Simulation summary

Crystal, Case, Theory, ⁶⁹Ga quadrupole coupling constant [MHz], Spin density integrated over the atom's Voronoi cell [electrons]
GaN, "substitutional Pt impurity at the Ga site, charge 0, spin 3/2, about C3v symmetry, nucleus: Ga with 4 N at 1.94 to 1.95 Å, 3.22 Å from the atom with the most spin, mean of 3 alike", PBEsol on HSE06 geometries, 4.71, 0.010